r²SCAN run on scheelite-type lutetium vanadate in I4_1/a, Sr dopant on a Lu site (Sr_Lu), 1 of 4 replaced (remark: doubtful) finished: total magnetic moment per cell = 1 Bohr magnetons
GGA-PBEsol run on Sr3MnN3 in Cmcm, neutral Sr vacancy (site 2 of 2), 28-atom cell finished: total magnetic moment per cell = 0.016 Bohr magnetons, largest local spin magnetic moment μ_spin = 1.035 Bohr magnetons
r²SCAN run on potassium sulfhydrate in Cmcm, Sb dopant on a S site (SbS), 1 of 8 replaced finished: total magnetic moment per cell = 1 Bohr magnetons, largest local spin magnetic moment μ_spin = 0.334 Bohr magnetons
LDA run on selenium disulphide in P1, Ga dopant on a Se site (GaSe) (site 1 of 2), 1 of 12 replaced (remark: doubtful: it relaxed to a cell whose proportions differ from the given one's by over 8%) finished: total magnetic moment per cell = 0.994 Bohr magnetons, largest local spin magnetic moment μ_spin = 0.371 Bohr magnetons